With r2SCAN ΔSCF on r2SCAN+rVV10 geometries, we obtain for a surface Al atom (bonded to 3 N; 1.8 Å below the adsorbate-free surface's top heavy atom; one of 2 alike) beside intact adsorbed aniline on (0001) surface of AlN with three fluorine atoms for every four outermost aluminum atoms (coverage 1.00 per nm²) (remark: its lab check passed, but had no case like this; the slab has an unscreened polarization field; a bond of the surface opens) a ΔBE_final(Al 2p3/2) vs. substrate peak of -0.06 eV.